DFT results

At the G0W0 from r2SCAN level, hexagonal ScHCl2 (space group P63/mmc) shows a theoretical direct–fundamental quasiparticle gap difference (G₀W₀, electron–hole interaction neglected) of 0.03 eV.